DFT results

InAlSb (In fraction 0.25)/In0.75Ga0.25As0.875Sb0.125, coherently strained to (001)-oriented AlSb
functional: HSE06 + SOC
remark: a layer has next to no gap
conduction band offset ΔEc (positive if lower in In0.25Al0.75Sb): -1.44 eV
valence band offset ΔEv (positive if lower in In0.75Ga0.25As0.875Sb0.125): 0.119 eV
computed energy gap of In0.25Al0.75Sb: 1.35 eV
computed energy gap of In0.75Ga0.25As0.875Sb0.125: 0.0281 eV